DFT results

| Crystal | Space group | Case | Functional | Remark | Result |
|---|---|---|---|---|---|
| Cu2Mn6MgBa3As6Te2 | P3m1 | - | HSE06 | - | computed direct band gap 1.40 eV; computed band gap with SOC 0.54 eV |
| Au3Ru2O6 | C2/m | - | r2SCAN | - | computed VBM–CBM gap 0.00 eV |
| MoBa2N3 | Cmce | - | r2SCAN | - | V/N 19.7 Å³ per atom |
| HfSiF8 | P4_2/m | - | r²SCAN+rVV10 | - | V/N 14.7 Å³ per atom |
| Na2Cu3O4 | C2/m | - | r²SCAN+U | - | computed VBM–CBM gap 1.21 eV |
| MnAlO5B | P2_1/c | - | r²SCAN+U | - | maximum local magnetic moment 2.57 μB; J_s 0.52 T; lowest energy among non-FM spin configurations, referenced to FM 2 meV per magnetic atom |
| CrScBa2N4 | Cmcm | - | r2SCAN | - | formation energy -1.11 eV/atom |
| PtIrMn2 | P4/mmm | (111) facet | r2SCAN | - | electron work function 4.86 eV |
| WMn3N4 | P-43m | - | r2SCAN | - | net spin moment 0.00 μB per atom |
| In2Sr | P6_3/mmc | - | r2SCAN | - | net spin moment 0.00 μB per atom |
| Co2MnB | Immm | - | r2SCAN | the magnetic order is undecided | maximum local magnetic moment 3.10 μB; J_s 1.63 T; absolute value of the spin polarization at E_F 28 % |
| Hf8N7 | P-3m1 | - | r2SCAN | - | crystallographic density D_x 13.64 g/cc; E_compound − E_competing phases 73 meV atom⁻¹; crystal binding energy relative to isolated atoms 7.37 eV/atom; Fermi-level density of states 0.36 per eV per atom |